We ran PBEsol on HSE06 geometries on substitutional Ca on the Ga site paired with substitutional N on the O site (Ca$_\text{Ga}$–N$_\text{O}$) in β-Ga$_2$O$_3$ (charge +3, spin 1/2, on the O site with 3 Ga at a mean 1.91 Å and the Ga site with 6 O at a mean 2.00 Å, about C1 symmetry, nucleus: N with 2 O at 1.33 to 1.36 Å and 1 Ga at 2.24 Å, part of the defect and with the most spin) and found that its ¹⁴N isotropic hyperfine coupling constant is 25.7 MHz, its nitrogen-14 anisotropic hyperfine parameter (A∥ − a)/2 is 33.7 MHz, its ¹⁴N nuclear quadrupole coupling constant is 4.48 MHz and its spin density integrated over the atom's Voronoi cell is 0.571 electrons. When an O atom (of a hydroxyl; neighbours Ga at 1.91 Å (which has 4 O), Zn at 2.02 Å (4 O), In at 2.53 Å (5 O); H at 0.975 Å; 0.98 Å from the defect) at interstitial H (charge +1; as a hydroxyl; nearest metals Ga at 2.4 Å, Zn at 2.5 Å, Ga at 2.9 Å, In at 3.0 Å and In at 3.0 Å) in amorphous In-Ga-Zn-O (In:Ga:Zn = 1:3:2) (1 eV broadening, energy scale calibrated to ZnO's measured peak) is calculated with r²SCAN with half a core hole (remark: not checked against measurements; a learned potential made the glass), the cross-section at the top of the only O K-edge NEXAFS peak is 1.84 Mb. We ran DFT-r2SCAN on 4H-SiC (space group P6₃mc) in which O replaces 2.78% of the C atoms (1.3×10²¹ cm⁻³) (periodic array of neutral dopants, site beside 4 Si (quasi-cubic), at the undoped r2SCAN lattice, third-lowest competing form, site symmetry 3m) (remark: not checked against measurements) and found that its energy relative to the preferred form with site symmetry m is 0.28 eV, its average distance from O to its nearest neighbors is 2.001 Å, its shortest nearest-neighbour bond length at the oxygen atom is 1.908 Å, its longest O nearest-neighbor bond length is 2.032 Å and its O off-center displacement is 0.07 Å. We ran DLPNO-CCSD(T)/CBS//B3LYP-D4 plus ωB97M-V/SMD solvation on HF-induced splitting of In(OH)$_2$(H$_2$O)-PH$_2$ (InP model cluster) at its In–P bond under aqueous conditions (1 further explicit water, etchant at 1 mol/L, a path on which the metal first binds the new group) (remark: this method missed its lab check; includes the metal's uptake of water; the metal may hold too few waters) and found that its Gibbs energy change ΔG for forming the prereaction complex from the separated reactants at 25 °C is -3.8 kJ/mol, its TS1 Gibbs energy minus the sum of the isolated reactant Gibbs energies (H transfer, T = 25 °C) is 74.0 kJ/mol, its G(INT1) − G(separated reactants), intact bond, metal with no new group other than water, 25 °C is 36.0 kJ/mol, its Gibbs free energy change ΔG on going from the separated reactants to the second TS (In–F bond formation) at 25 °C is 64.1 kJ/mol, its Gibbs energy of the 2nd intermediate with respect to the infinitely separated reactants at 25 °C (bond retained, new group other than water coordinated to the metal) is 11.7 kJ/mol and its TS3 free energy vs. free reactants (In-P bond rupture, 25 °C) is 11.7 kJ/mol. We ran LAK on r²SCAN geometries on an O atom (bonded to 2 In and 1 Ga; 3.59 Å from the defect) at an O vacancy holding one H (charge -1; as H on metal; the missing O was bonded to 1 In and 2 Ga; nearest metals In at 1.8 Å, Ga at 2.0 Å, Ga at 2.2 Å, Ga at 3.3 Å and Ga at 3.5 Å) in amorphous indium gallium oxide with an atomic In:Ga ratio of 1:5 (remark: such values missed their lab check; a learned potential made the glass; metals trap two of the electrons, and in HSE06 such forms are almost never as stable as charge +1) and found that its nuclear quadrupole coupling constant C_Q of ¹⁷O is 5.17 MHz. We ran r²SCAN+rVV10 on an otherwise bare Y$_2$O$_3$(111) slab in the bixbyite structure carrying 6.2 adsorbed HBr per nm² (1.94 nm² cell) (remark: a rebuilt layer, which a real surface needn't reach; from a provisional projection) and found that its Br-Y ICOHP (avg.), added Br attached to 3 Y is -2.15 eV and its mean Br-Y bond order (ICOBI) for added Br bonded to 3 Y is 0.34. We ran r²SCAN on HSE06 geometries on Sb on a lattice site paired with Te on a lattice site (Sb$_\text{Si}$–Te$_\text{Si}$) in diamond cubic Si (charge 0, spin 1/2, about C3v symmetry) (remark: the cell is far too small for this state) and found that its net unpaired spin on all antimony atoms combined is 0.01 electrons, its net unpaired spin on all silicon atoms combined is 0.97 electrons and its net unpaired spin on all tellurium atoms combined is 0.02 electrons. We ran rev-vdW-DF2 on the reaction NiCl2* + Si* → NiCl* + SiCl* on Ni-terminated δ-Ni2Si(100) (axes b < a < c) precovered with 13.4 Si per nm² (1.05 nm² cell) (remark: this method missed its lab check on clean surfaces' barriers; the surface itself rearranges; it may split as it lands; the barrier may be too low, as DFT didn't follow the whole path) and found that its energy barrier measured from the isolated adsorbed reactants is 0.27 eV. When Zn on Si's site in 4H-SiC (space group P63mc) (4H polytype, hexagonal (h) Si site, neutral, 2 unpaired electrons) is calculated with HSE06 (partly with r²SCAN force constants) + T-matrix (remark: not checked against measurements; leaves out scattering by the defect's spin or reorientation; rough, as its electronic state depends on the k-points), the lowest resonance frequency of phonon scattering from scattering phase shifts, sharp and broad resonances alike is 4.5 THz. We ran rev-vdW-DF2 on cyclo[C(CH3)(Si)CHCHCHCH] adsorbed on Si-terminated ZrSi2(021) (axes c < a < b) (remark: this method missed its lab check) and found that its formation energy (gas-phase references: CH$_4$, SiH$_4$, H$_2$) is 5.25 eV. We ran r²SCAN on r²SCAN+rVV10 geometries on a surface Ta atom (bonded to 4 N, and to N of the adsorbate; 0.5 Å below the adsorbate-free surface's top heavy atom) beside intact adsorbed W(NtBu)2(NMe2)2 on bare cubic TaN(100), distorted (coverage 0.65 per nm²) (remark: the thin slab distorts; the surface is metastable, as it has a lower form; at best metastable, as a reacted form is lower; a bond of the surface opens) and found that its Q$_{Bader}$ of Ta (ground state) is 1.59 e and its q$_{Bader}$(Ta) with the core hole (hole charge included) is 1.03 e. We ran transition-state theory on r²SCAN+rVV10 on the reaction Zr-O + H2 → Zr-H + H-O of one molecule with one Zr-O bond in non-crystalline Zr$_2$Al$_2$O$_7$ (at one 2.23 Å bond picked for a low transition state, with the attacked Zr bonded to 7 O, and the leaving O to 3 Zr at angles of 87° and 146° to the bond) (remark: not checked against measurements; a learned potential made the glass; other bonds change too; may be several orders of magnitude too high; the search is unsure in glasses with a metal; no tunnelling or back reaction) and found that its decadic logarithm of the rate coefficient in s⁻¹ for a molecule in the site neighbouring the bond at 25 °C is 7.2 and its log10(r/s⁻¹) for the per-bond rate r at 25 °C and an equilibrium gas pressure of 1 bar is -12.0. We ran harmonic transition-state theory on rev-vdW-DF2 on Al(C$_2$H$_5$)$_3$* → Al(C$_2$H$_5$)$_2$* + C$_2$H$_5$* on Al-terminated Al$_3$Ti(110) with 5.0 C$_2$H$_5$ nm⁻² preadsorbed (1.4 nm² cell) (remark: this method missed its lab check on clean surfaces' barriers; the layer rearranges into a higher form than its reference, and a lower one may exist; may be too fast, as any rise to the separated fragments isn't counted; further bonds break past the saddle) and found that its log10 of the probability of reaction per impinging gas molecule at 300 °C, provided the layer does not block it is -15.4. We ran ωB97M-V//r²SCAN+rVV10 on the etch step (*Ge)2(*GeH)Ge(SH) + H2O(g) + H2O(g) → (*Ge)(*GeH)Ge(OH)(SH) + *GeH + H2O(g) (H2O breaking the Ge-Ge back bond, with a second H2O as the proton's relay) on germanium (100)-(2×1) whose dimers each hold one SH and one hydrogen, with all SH on the same side of the row (at a site where one Ge atom starts bonded to S at 2.26, Ge at 2.45, Ge at 2.46, Ge at 2.50 Å, 1.28 nm² cell) (remark: not checked against measurements) and found that its total co-adsorption energy of the two molecules in the initial state, negative for binding is -0.97 eV, its energy of the separated products relative to the separated reactants is 0.75 eV, its ΔE (separated reactants → separated products, best site) is 0.52 eV and its final-state energy before desorption, relative to the separated reactants is 0.19 eV. When the reaction Rh(C2H4)2(acac)* + H* → Rh(C2H4)2* + Hacac* on Rh(100) (Hacac: acetylacetone (enol), acac: acetylacetonate) is calculated with harmonic transition-state theory on optB88-vdW//rev-vdW-DF2 (remark: the same calculation in rev-vdW-DF2 missed its lab check on barriers; the saddle is only one stage's, and another may be higher; DFT didn't follow the whole path), the log10 of the site-normalized forward rate constant in s⁻¹ at unit coverages, 200 °C is 0.5, the log10 of the site-normalized forward rate constant in s⁻¹ at unit coverages, 300 °C is 2.9, the log10 of the site-normalized forward rate constant in s⁻¹ at unit coverages, 400 °C is 4.5 and the 300 °C reverse rate constant per site at unit coverages, log10(k/s⁻¹) is -3.3. We ran optB88-vdW//rev-vdW-DF2 on the reaction Mo(CH2CHCH2)Cp(CO)2* → Mo(CH2CCH2)Cp(CO)2* + H* on Mo(321) precovered with 10.8 H per nm² (1.67 nm² cell) (remark: the same calculation in rev-vdW-DF2 missed its lab check on clean surfaces' barriers; an adsorbate's ring lies on the surface, and has nearly left its metal; the barrier may be too low, as DFT didn't follow the whole path; the top lies below the separated reactants or products) and found that its activation energy (E$_a$) relative to the adsorbed reactant state is -0.08 eV. When substitutional F on the S site paired with substitutional O on the S site (F$_\text{S}$–O$_\text{S}$) in 2H-MoS$_2$ (2H polytype, at the measured lattice, charge 0, Cs symmetry) is calculated with RPBE, the average O–Mo bond length over 3 bonds to the defect O is 2.051 Å and the average F–Mo bond length over 2 bonds to the defect F is 2.176 Å. When a free-standing (100) film of 6 cation layers cut from cubic (fluorite, Fm-3m) CeO2 (at +2% biaxial strain, bare) is calculated with PBEsol on r²SCAN+rVV10 geometries (remark: not checked against measurements), the γ$_{surf}$ (mean of both faces, relative to the equally strained crystal) is 1.60 J/m², the energy relative to the bulk cubic (fluorite, Fm-3m) phase without strain is 567.7 meV per cation, the energy of the equally strained crystal that it was cut from relative to the bulk cubic (fluorite, Fm-3m) phase without strain is 56.0 meV per cation and the unsigned vacuum potential jump ΔV$_{vac}$ between opposite faces is 0.00 eV. We ran rev-vdW-DF2 on the reaction cyclo[C(CH2O)CHCHCHCH]* → cyclo[C(CH2)CHCHCHCH]* + O* on Pt(111) (remark: this method missed its lab check) and found that its activation energy (E$_a$) relative to the adsorbed reactant state is 0.89 eV. We ran r²SCAN+rVV10 on the reaction In-O + H2S → In-SH + H-O of one molecule with one In-O bond in non-crystalline In$_2$O$_3$ (at one 2.12 Å bond picked for a low transition state, with the attacked In bonded to 6 O, and the leaving O to 3 In at angles of 93° and 102° to the bond, before the molecule comes) (remark: a learned potential made the glass) and found that its net Bader charge of the indium atom under attack is 1.92 e and its leaving O Bader charge is -1.25 e. We ran DFT-r2SCAN on a Ga atom (bonded to 5 O; 3.62 Å from the defect) at an O vacancy holding one H (charge +1; as H on metal; the missing O was bonded to 3 In; nearest metals In at 2.1 Å, In at 2.3 Å, In at 2.5 Å, In at 3.1 Å and In at 3.2 Å) in amorphous In-Ga-Zn oxide (In:Ga:Zn = 4:1:1) (remark: not checked against measurements; a learned potential made the glass; without the cell's charged background, about 0.2 eV higher per unit of positive charge; with the core hole its sign may differ) and found that its Ga 1s BE shift (initial state only) vs. mean Ga BE of the defect-free film is -0.32 eV and its initial-state Ga 1s core-level shift (CLS) from the same atom's binding energy in the pristine structure is -0.04 eV. When C on O's site next to Sn on Si's site in alpha-quartz SiO2 (space group P3221) (in its lowest form at each charge) is calculated with DFT-HSE06 (remark: the spin is unsure; its two charges lie on unlike sites or axes; not checked against measurements), the (-1/0) thermodynamic transition level above the valence band edge is 4.49 eV, the d(E$_T$ − E$_V$)/dp, 0/-1 level is 15 meV/GPa and the pressure coefficient of the (0/-1) transition level relative to the conduction band, as depth below the CBM is 90 meV/GPa. We ran ωB97M-V//r²SCAN+rVV10 on the reaction Sn* + 4 F* + 3 SiBr4(g) → Sn vacancy + SnFBr3(g) + 3 SiFBr3(g) at a top Sn atom (originally bonded to 6 F) on (001) SnF$_4$ surface (1.65 nm² cell) (remark: r2SCAN+rVV10 missed its lab check on which materials etch) and found that its overall reaction energy, normalised to the number of atoms removed is 0.96 eV. We ran DFT (LDA) on antipolar orthorhombic (Pbca) Hf0.5Zr0.5O2 with Sc on 3.12% of the cation sites and P on 3.12% of the cation sites (stress-free, one quasi-random Hf15Zr15ScPO64 cell) (remark: not checked against measurements) and found that its shortest pseudocubic lattice parameter is 4.963 Å, its intermediate-length cell edge in the pseudocubic setting is 5.029 Å and its maximum pseudocubic lattice parameter is 5.201 Å. When the Ni_Si substitutional defect at the (114) symmetric [1$\bar{1}$0]-tilt grain boundary in C11b WSi$_2$ (substituting on the most open Si site, one solute atom per 0.82 nm²) is calculated with DFT-r2SCAN (remark: not checked against measurements), the energy change on moving the solute from a substitutional site in bulk WSi$_2$ to the segregation site is -0.83 eV. We ran DFT (LDA) on a bilayer of GaSe-type GaInS2 (S-Ga-In-S from the bottom) on SnS2 sliding from AbC AccA to AbC BaaB stacking (sites lettered from the bottom, anions in capitals, strained to a common lattice) (remark: not checked against measurements) and found that its peak interlayer shear stress out of AbC AccA stacking is 375 MPa. We ran r²SCAN ΔSCF on an Al atom (bonded to 4 O at 1.74 to 1.84 Å; 2.0 Å from the defect's centre; 4.0 Å into the amorphous Al2O3 from the electrode's outer plane) at an O vacancy (2.0 Å into the amorphous Al2O3 from the electrode's outer plane) in a stack of a-Al$_2$O$_3$ between two TaN(001) contacts (4.8 extra O/nm²) (remark: atoms' shifts narrowly missed their lab check; one small model of the interface; the stack has a lower, rebuilt form; includes a wider rearrangement of the stack; the frozen core made Al's shifts 12% off in test molecules) and found that its Al 2p binding energy shift with respect to the same atom without the defect is -0.15 eV. When a perovskite (SrZrO$_3$)_8 cell with Al occupying 1 and Nb occupying 1 of the Zr positions (lowest arrangement found, stress-free, space group P-1, pseudocubic axes a ≤ b ≤ c, single domain at 0 K and fixed strain) is calculated with DFT-PBEsol (remark: the same calculation in r2SCAN+rVV10 missed its lab check), the minimum eigenvalue of the total (electronic + ionic) dielectric tensor is 37.2, the intermediate principal static dielectric constant is 38.7 and the largest eigenvalue of the static dielectric tensor is 89.7. When the reaction Si(SiH$_3$)(OH)$_2$-SiH$_3$ + F⁻ (Si-Si cleavage, aqueous, Si cluster model) (2 further explicit waters, etchant at 1 mol/L, associative path) is calculated with DLPNO-CCSD(T)/CBS//B3LYP-D4 plus ωB97M-V/SMD solvation (remark: this method missed its lab check), the Gibbs free energy barrier at 25 °C (largest rise from the reactants or any preceding minimum) is 35.7 kJ/mol and the log10 of the Eyring rate constant per bond (s⁻¹) at 25 °C and 1 M etchant is 6.5. We ran rev-vdW-DF2 on CH$_3$CHOH adsorbed on the Ir(111) surface precovered with 2.9 × 10^14 PF$_3$/cm² (1.03 nm² cell) and found that its Bader net charge Q$_{ads}$ is -0.02 e, its adsorbate-induced work function change is -0.44 eV and its highest harmonic vibrational frequency of the adsorbate is 3518 1/cm. When an ordered monolayer of C6H6O (R-OH → RO* + H*, R = phenyl, H* on a surface anion) on bare TiO$_2$(110) in the rutile structure (2.61 molecules per nm², 1 per cell) is calculated with rev-vdW-DF2 (remark: not checked against measurements; sensitive to the slab's thickness), the average reaction energy per adsorbate (uncoated surface and gas as reference, negative = favourable) is -1.47 eV and the SAM formation energy per area vs the unfunctionalized surface and gas-phase precursor (favorable when negative) is -3.8 eV/nm². We ran DFT-HSE06 on interstitial hydrogen near the HfSiO$_4$/Si(001) heterointerface (0.2 Å into the amorphous HfSiO4 from interface 1, the upper (001) face of Si against HfSiO4, bonded to 1 Si at charge +1, bonded to 1 Si at charge -1, Fermi level at the VBM of Si, against H2 molecules) (remark: one site in one model; its rebonding leaves an atom further out short of a bond; not checked against measurements) and found that its formation energy of the 0 charge state is 1.14 eV.